We ran PBEsol on Ti_W in hexagonal WRh3 (space group P63/mmc, #194) (1 of 6 replaced) and found that its substitution energy is -1.67 eV.